Simulation summary

When the aqueous reaction between the OH⁻ anion and Si(SiH3)2F-H (a cluster analogue of silicon) that breaks the Si–H bond (explicit solvation by 3 further H2O, 1 mol dm⁻³ etchant, by an associative mechanism) is calculated with ωB97M-V/SMD//B3LYP-D4 (remark: this method missed its lab check; the change with temperature is unreliable), the Gibbs energy barrier at 80 °C (largest rise from the reactants or any minimum reached first) is 53.7 kJ/mol and the log10 of the Eyring rate per bond in s⁻¹ (80 °C, 1 mol/L of etchant) is 4.9.
When the gas-phase reaction Si3H8 → SiH3SiH + SiH4 is calculated with a collision-limit estimate on r2SCAN-D4//PBE0-D3(BJ) with Lindemann falloff (remark: not checked against measurements; the program warned about an electronic state), the log10 of an upper bound on the rate constant in s⁻¹ (300 °C, in 100 Pa of N2) is -4.8.
We ran r2SCAN+rVV10 on SiCl4 adsorbate on non-crystalline HfO2 with an areal density of 6.7 OH groups per nm² (adsorbed as the whole molecule, 0.84 per square nanometre) (remark: not checked against measurements; one small patch, and a learned potential made the glass; at best metastable, as a reacted form is lower in r2SCAN+rVV10) and found that its adsorption energy (negative if bound) is -1.48 eV.
We ran r2SCAN on a vacancy of N in wurtzite AlN (space group P63mc) (charge -1) (remark: such values missed their lab check; the ground state's spin is unsure) and found that its initial-state N 1s binding-energy shift from the perfect crystal (one atom 3.3 Å from the defect's centre) is -0.81 eV.
When the aqueous conversion of [B(HPO4)(OH)2]⁻ (trigonal planar, singlet, ligand bound by 1 phosphoryl O, protonated at phosphoryl O) to [B(H2PO4)(OH)3]⁻ (tetrahedral, singlet, ligand bound by 1 phosphoryl O, protonated at phosphoryl O ×2) (balanced by liquid water; ligand, in any protonation state: phosphate) is calculated with PBE0-D3(BJ)/SMD//B3LYP-D4 with no outer waters (remark: not checked against measurements), the standard Gibbs energy change at 25 °C is 19.9 kJ/mol.
We ran scalar-relativistic PBE0 on the isolated neutral Mn–La diatomic system (lowest-energy electronic solution found, vs. two non-interacting atoms) (remark: not checked against measurements) and found that its interaction energy (0.3 Å apart) is 8661.4 eV, its interaction energy (0.35 Å apart) is 5833.1 eV, its interaction energy (0.4 Å apart) is 4086.3 eV, its interaction energy (0.45 Å apart) is 2905.9 eV, its interaction energy (0.5 Å apart) is 2070.0 eV and its interaction energy (0.6 Å apart) is 1112.6 eV.
When Ru adatom on a freestanding 2H-WSe2 monolayer is calculated with rev-vdW-DF2 (remark: the same atoms are lower as another defect; such values missed their lab check), the transition level above valence band (+1/0) is 0.07 eV, the transition level below conduction band (+1/0) is 1.53 eV, the transition level relative to the vacuum level (+1/0) is -5.24 eV, the transition level above valence band (0/-1) is 1.26 eV, the transition level below conduction band (0/-1) is 0.33 eV and the transition level relative to the vacuum level (0/-1) is -4.05 eV.
When an O atom (bonded to 4 Ga; to 3 Ga without the defect; 3.39 Å from the defect) at an O vacancy holding one H (charge +1; as H on metal; the missing O was bonded to 3 Ga; nearest metals Ga at 2.0 Å, Ga at 2.2 Å, Ga at 2.7 Å, Ga at 3.0 Å and Ga at 3.3 Å) in amorphous In-Ga oxide (In:Ga = 1:5) is calculated with HSE06 on r2SCAN geometries (remark: such values missed their lab check; a learned potential made the glass; includes a lasting rearrangement of the glass; the sign means little, as η is near 1), the quadrupole coupling C_Q of ¹⁷O is 3.03 MHz.
We ran optB88-vdW//rev-vdW-DF2 on the dissociation of Al(CH3CH(CH2)CH3)2Cl* into Al(CH3CH(CH2)CH3)2* and Cl* on Al-terminated γ-TiAl(110) (remark: the same calculation in rev-vdW-DF2 missed its lab check) and found that its activation barrier from the adsorbed reactant is 0.19 eV and its energy of the transition state relative to the gas-phase reactant is -1.38 eV.
When single Cr atom on freestanding pristine monolayer HfS2 in the 1T phase (adsorption site, 48-atom periodic sheet) is calculated with HSE06+rVV10 on r2SCAN+rVV10 geometries, the highest filled level relative to the vacuum (on the atom's side) is -4.93 eV and the lowest empty level relative to the vacuum (on the atom's side) is -4.64 eV.
When an In atom (bonded to 6 O; 3.66 Å from the defect) at an O vacancy (charge +2; the missing O was bonded to 4 In; nearest metals In at 2.3 Å, In at 2.3 Å, In at 2.3 Å, In at 2.5 Å and In at 3.3 Å) in amorphous indium-zinc oxide (1:1 In:Zn) is calculated with r2SCAN (remark: such values missed their lab check, which had only other elements; a learned potential made the glass; the structure isn't a minimum in HSE06; includes a lasting rearrangement of the glass), the quadrupole coupling C_Q of ¹¹⁵In is -144 MHz and the field-gradient asymmetry η is 0.82.
When an O atom (bonded to 1 In, 1 Ga and 1 Zn; 3.01 Å from the defect) at interstitial H (charge -1; as H on metal; nearest metals Ga at 1.7 Å, Zn at 1.7 Å, Ga at 3.0 Å, In at 3.3 Å and Ga at 3.4 Å) in amorphous InGaZnO4 (a-InGaZnO4) is calculated with r2SCAN (remark: such values missed their lab check; a learned potential made the glass; the structure isn't a minimum in HSE06; usually not the lowest form at this charge), the quadrupole coupling C_Q of ¹⁷O is 5.00 MHz and the field-gradient asymmetry η is 0.28.
We ran rev-vdW-DF2 on one Ti atom replacing one Al atom 4.0 Å under the Al-terminated (110) face of Al3Ti (remark: this method missed its lab check on pure metals) and found that its substitution energy (Ti taken from solid Ti, Al returned to solid Al) is 0.29 eV.
When the gas-phase dissociative electron attachment e⁻ + HfEt(NMe2)2 → Hf(NMe2)2⁻ + C2H5 is calculated with r2SCAN-D4//ωB97X-D3(BJ) (remark: not checked against measurements), the thermochemical threshold energy at 0 K is 2.66 eV.
We ran scalar-relativistic PBE0 on the isolated neutral C–Kr diatomic system (lowest electronic state found, classical scattering, repulsive part of the potential, vs. center-of-mass energy) (remark: not checked against measurements) and found that its momentum-transfer cross section (at 100 eV) is 2.58 Å², its momentum-transfer cross section (at 300 eV) is 1.43 Å², its momentum-transfer cross section (at 1000 eV) is 0.632 Å² and its momentum-transfer cross section (at 3000 eV) is 0.267 Å².
When the gas-phase reaction As(OH)2 → As(OH) + OH is calculated with a collision-limit estimate on r2SCAN-D4//PBE0-D3(BJ) (remark: not checked against measurements), the log10 of an upper bound on the high-pressure rate constant in s⁻¹ (200 °C) is -20.9, the log10 of an upper bound on the high-pressure rate constant in s⁻¹ (300 °C) is -14.4 and the log10 of an upper bound on the high-pressure rate constant in s⁻¹ (400 °C) is -9.8.